compound, system, theory, remark, Mo-N distance in the transition state (breaking bond) [Å], net Bader charge on the adsorbate in the transition state [e], zero-point correction to the forward barrier [eV]
(CH3)3CN* release from Mo((CH3)3CN)2(N(CH3)2)2* to form Mo((CH3)3CN)(N(CH3)2)2* on Mo(110) bearing a coadsorbed Al layer of 14.3 atoms per nm², lateral cell area: 1.75 nm², rev-vdW-DF2, the saddle has no imaginary mode on a rigid slab, 2.83, -3.01, -0.01